Simulation summary

## BaMnP2Se8(10-10) surface [P-3], thickness t = 5.3 Å
PBEsol+SOC results
highest spin magnetic moment among all atomic sites: 3.628 μB
largest single-atom μ_orb (magnitude): 0.020 μB

## VCo2NiSi5(11-20) surface [P3m1], thickness t = 3.8 Å
BEEF-vdW results
remark: doubtful: it includes the strain energy of another functional's geometry
surface energy γ: 1.81 J m⁻²

## wurtzite CdSe
rSCAN results
calculated widest DOS gap near the Fermi level EF: 1.038 eV
calculated energy gap between occupied and unoccupied states: 1.038 eV
measured: band gap 1.74 eV (300 K)

## TaPtZn2(110) surface [P4mm], thickness t = 4.0 Å
r²SCAN+rVV10+SOC results
work function φ: 4.49 eV